* CsAsCl6 (F-43m): HSE V/N 36.5 Å^3/atom
* SrCoPdO6 (P-31m): GGA-PBEsol V/N 12.9 Å^3/atom